Hf4AlP(100) surface in No. 97, 9.8 Å thick by MS1 -> density of states within about 0.2 eV of the Fermi energy 0.622 states/eV per atom
Y2Ni3Cu(10-10) surface in No. 194, 4.4 Å thick by LDA (remark: doubtful: it includes the strain energy of another functional's geometry) -> γ_surf 1.6 J m-2
Ge2Si7C in No. 160 by GGA-PBEsol -> lowest optical-branch frequency at the BZ center (negative for an imaginary mode) 58.72 cm⁻¹
ZnVO3 in No. 63, phosphorus dopant on an oxygen site (P_O) (4-fold site), site fraction 1/18 by HSE06 -> theoretical HOMO-LUMO gap 1.775 eV, total magnetization of the cell 5 Bohr magnetons, highest spin magnetic moment among all atomic sites 0.792 Bohr magnetons
SnS in P21/m, Te substituting for S, 1 in 16 by rVV10 -> substitution energy 1.0 eV
HfTi2Al4 in No. 139 by r2SCAN+SOC -> mean atomic volume 17 Å3/atom
MgYPd5P2 in No. 123 by GGA-PBEsol -> density of states within about 0.4 eV of the Fermi energy 0.273 states/eV per atom, modulus of rigidity (Hill average) 59.89 GPa, E_Hill 158.9 GPa, c11 224.1 GPa, c12 91.11 GPa, c13 131.7 GPa
La2BiSbTe2 in No. 115, lead dopant on a bismuth site (PbBi), site fraction 1/4 by GGA-PBEsol -> substitution energy 0.5 eV